TlCaCl$_3$ (No. 221), constrained to the CsCaCl$_3$ lattice; HSE06; calculated E$_g$: 5.01 eV